First-principles data

tetragonal magnesium mercury zinc sulfide (Mg2HgZnS4) (#121) by HSE → hole conductivity effective mass (directional harmonic mean) 0.498 m0
orthorhombic Mg5S3Se2 (#71) by GGA-PBEsol → hole conductivity effective mass (directional harmonic mean) 0.566 m0
orthorhombic GeO (#44), 2D sheet, 1 layer by rVV10 (remark: doubtful) → hole conductivity effective mass (directional harmonic mean) 2.695 m0
monoclinic CaBiS2Cl (#12) by r²SCAN → hole conductivity effective mass (directional harmonic mean) 1.862 m0
monoclinic Zn4TeSSe2 (#6) by WC → hole conductivity effective mass (directional harmonic mean) 0.245 m0, Zn2SSe–Zn2TeSe mixing energy (Pmc21 endmembers as reference) 24.31 meV/atom
cubic rubidium potassium chloride (RbKCl2) (#225) by LDA → hole conductivity effective mass (directional harmonic mean) 1.410 m0
monoclinic Cd4MgZn3S2Te6 (#8) by GGA-PBEsol → hole conductivity effective mass (directional harmonic mean) 0.206 m0, Cd2Zn2STe3–Cd2Mg2STe3 mixing energy (P3m1 endmembers as reference) -22.32 meV/atom
tetragonal gallium selenide (Ga2Se5) (#87) by GGA-PBEsol (remark: doubtful) → hole conductivity effective mass (directional harmonic mean) 0.535 m0
monoclinic Cd2Si2SbPAs2 (#5) by GLLB-SC → hole conductivity effective mass (directional harmonic mean) 0.161 m0
rhombohedral Sc2CF2 (#166) by LDA (remark: doubtful) → hole conductivity effective mass (directional harmonic mean) 1.060 m0
monoclinic GeBiSbTe4 (#12) by GLLB-SC → hole conductivity effective mass (directional harmonic mean) 0.135 m0
ZnReF6 (R-3) by r²SCAN (remark: doubtful) → hole conductivity effective mass (directional harmonic mean) 5.346 m0
monoclinic Rb2BaCd2Se3S (#8) by r²SCAN (remark: doubtful) → hole conductivity effective mass (directional harmonic mean) 0.998 m0
rhombohedral HgZn3S3Se (#160) by BEEF-vdW → hole conductivity effective mass (directional harmonic mean) 0.324 m0
orthorhombic Ca4MgTe3S2 (#44) by GGA-PBEsol → hole conductivity effective mass (directional harmonic mean) 0.525 m0, max. Γ phonon freq. (computed cell) 286.8 cm⁻¹
HfSn4S9Se (Cm) by rVV10 (remark: doubtful) → hole conductivity effective mass (directional harmonic mean) 0.488 m0